Calculated properties

According to BEEF-vdW, Ni2Pd8Ga [C2/m] (remark: doubtful: it includes the strain energy of another functional's geometry) has a heat of formation of -0.11 eV atom⁻¹.
At the r2SCAN level, NbCo4Pt [F-43m] shows a net magnetization of 1.10 μB/atom.
According to r2SCAN, Pd7Sn [Fm-3m] has a computed Eg of 0.00 eV.
At the SevenNet-0 (machine-learned potential) level, KCaNb2O6 [Cmmm] shows a V/N of 13.2 Å³/atom.
At the r2SCAN level, TaO [I-4m2] (remark: doubtful) shows a N(E) within ~0.4 eV of EF of 0.610 states/eV per atom.
According to LDA, SnSiAs2 [I-42d] has a heat of formation of 0.10 eV atom⁻¹.
At the PBEsol level, HfZr2Pd4Ge2Si2 [Immm] shows a B0 of 174 GPa.
According to PET-MAD-S 1.6 (machine-learned potential), CsRb3P2Br10 [Pmm2] has a heat of formation of -1.32 eV atom⁻¹.
At the EAM (force field) level, TiPt2Al [P4/mmm] (remark: doubtful: it relaxed to a cell whose proportions differ from the given one's by over 8%; without LO-TO splitting) shows a highest optical phonon frequency at Γ of 276 cm^-1.
According to PBEsol, La2ScSn2 [Immm] has a heat of formation of -0.72 eV atom⁻¹.
At the LDA level, TaMn4Au [F-43m] (remark: doubtful) shows a heat of formation of -0.05 eV atom⁻¹.
At the MACE-MPA-0 (machine-learned potential) level, Ag2O3 [Fdd2] (-1% equibiaxial strain in (100)) shows a strain energy of 0.818 meV atom⁻¹ and an average in-plane stress (tensile positive) of -1.009 GPa.